Computed values

tin adatom on tungsten (211) | DFT (PBEsol) (remark: the same calculation in r2SCAN+rVV10 missed its lab check on metal adatoms) | adsorption energy relative to the free atom (negative = bound) -5.450 eV
single Pb adatom on clean AlN(101̄0) | r2SCAN+rVV10 (remark: this method missed its lab check on metal adatoms) | adsorption energy relative to the free atom (negative = bound) -2.559 eV
single N atom adsorbed on monolayer 1T-SnS₂ | r2SCAN+rVV10 (remark: not checked against measurements; the adatom is metastable, as it's lower once it enters or rearranges the surface) | adsorption energy relative to the free atom (negative = bound) -2.056 eV
gold adatom on iridium (100) | r2SCAN+rVV10 (remark: this method missed its lab check on metal adatoms) | adsorption energy relative to the free atom (negative = bound) -4.162 eV
antimony adatom on gold (111) | RPBE (remark: not checked against measurements) | adsorption energy relative to the free atom (negative = bound) -2.652 eV
single Co atom adsorbed on a pseudomorphic Re bilayer on Ru(0001) | r2SCAN+rVV10 (remark: this method missed its lab check on metal adatoms; the added element's arrangement is assumed) | adsorption energy relative to the free atom (negative = bound) -4.068 eV
single W atom adsorbed on a pseudomorphic Zn bilayer on Cu(111) | DFT (PBEsol) (remark: the same calculation in r2SCAN+rVV10 missed its lab check on metal adatoms; the adatom is metastable, as it's lower once it enters or rearranges the surface; functionals disagree on its spin; the added element's arrangement is assumed) | adsorption energy relative to the free atom (negative = bound) -3.627 eV
single Fe adatom on clean MgO(100) | DFT (PBEsol) (remark: the same calculation in r2SCAN+rVV10 missed its lab check on metal adatoms) | adsorption energy relative to the free atom (negative = bound) -1.671 eV
adsorbed Cr monomer on Si(100)-(2×1) with one Cl at each end of every surface dimer | DFT (PBEsol) (remark: the same calculation in r2SCAN+rVV10 missed its lab check on metal adatoms; the adatom is metastable, as it's lower once it enters or rearranges the surface) | adsorption energy relative to the free atom (negative = bound) -2.398 eV
one N adatom on adsorbate-free anatase TiO₂(101) | HSE06+D3(BJ)//r2SCAN+rVV10 (remark: not checked against measurements) | adsorption energy relative to the free atom (negative = bound) -2.092 eV
single Bi adatom on clean GaN(101̄0) | HSE06+D3(BJ)//r2SCAN+rVV10 (remark: the same calculation in r2SCAN+rVV10 missed its lab check on metal adatoms) | adsorption energy relative to the free atom (negative = bound) -2.302 eV
platinum adatom on molybdenum (211) | DFT (PBEsol) (remark: the same calculation in r2SCAN+rVV10 missed its lab check on metal adatoms) | adsorption energy relative to the free atom (negative = bound) -7.271 eV
a single Co adatom on Al(111) with Zr in a quarter of its top layer | RPBE (remark: the same calculation in r2SCAN+rVV10 missed its lab check on metal adatoms; the adatom is metastable, as it's lower once it enters or rearranges the surface; functionals disagree on its spin; the added element's arrangement is assumed) | adsorption energy relative to the free atom (negative = bound) -3.046 eV
W monomer on Ta(110) with a quarter of the first-layer atoms replaced by Zr | r2SCAN+rVV10 (remark: this method missed its lab check on metal adatoms; the slab's magnetism may be an artefact; the added element's arrangement is assumed) | adsorption energy relative to the free atom (negative = bound) -6.605 eV
Zr monomer on monolayer MoSe₂ | DFT (PBEsol) (remark: the same calculation in r2SCAN+rVV10 missed its lab check on metal adatoms; a closer site of lower spin may have been missed; the adatom is metastable, as it's lower once it enters or rearranges the surface) | adsorption energy relative to the free atom (negative = bound) -2.893 eV
a single Rh adatom on Rh(111) with a quarter monolayer of S | DFT (PBEsol) (remark: the same calculation in r2SCAN+rVV10 missed its lab check on metal adatoms; the added element's arrangement is assumed) | adsorption energy relative to the free atom (negative = bound) -5.698 eV
hafnium adatom on platinum (111) | r2SCAN+rVV10 (remark: this method missed its lab check on metal adatoms; the program warned about an electronic state) | adsorption energy relative to the free atom (negative = bound) -8.505 eV
adsorbed Ag monomer on the clean (0001) surface of beta-Si₃N₄ | rev-vdW-DF2 (remark: the same calculation in r2SCAN+rVV10 missed its lab check on metal adatoms; it lies within the top layers, so is no ordinary adatom; the surface is metastable, as it has a lower form) | adsorption energy relative to the free atom (negative = bound) -2.062 eV
Ge monomer on the bare TiN(111) surface with Ti termination | r2SCAN+rVV10 (remark: not checked against measurements; the slab's magnetism may be an artefact) | adsorption energy relative to the free atom (negative = bound) -4.990 eV
single Al adatom on clean ZrN(100) | r2SCAN+rVV10 (remark: this method missed its lab check on metal adatoms; the program warned about an electronic state) | adsorption energy relative to the free atom (negative = bound) -3.523 eV
single vanadium adatom on the clean tantalum-terminated (0001) surface of θ-TaN | r2SCAN+rVV10 (remark: this method missed its lab check on metal adatoms; the program warned about an electronic state; the slab's magnetism may be an artefact) | adsorption energy relative to the free atom (negative = bound) -4.814 eV
a single Rh adatom on bare monoclinic HfO2(-111) | DFT (PBEsol) (remark: the same calculation in r2SCAN+rVV10 missed its lab check on metal adatoms; the adatom is metastable, as it's lower once it enters or rearranges the surface) | adsorption energy relative to the free atom (negative = bound) -3.504 eV
single Cr atom adsorbed on monolayer 1T-HfS₂ | DFT (PBEsol) (remark: the same calculation in r2SCAN+rVV10 missed its lab check on metal adatoms; a closer site of lower spin may have been missed) | adsorption energy relative to the free atom (negative = bound) -3.180 eV